Calculated properties

Crystal, Symmetry, System, Method, Remark, "Nearest-neighbour distance d_NN of Si (neighbour: O), charge 0 [Å]", Magnitude of the Si displacement from its lattice site for defect charge 0 [Å]
α-niobium(IV) oxide, I41/a, "Si_{O} defect, 16f position, CN = 3 (Nb), average neighbour distance 2.04 Å", HSE, this charge state isn't settled, 1.77, 1.33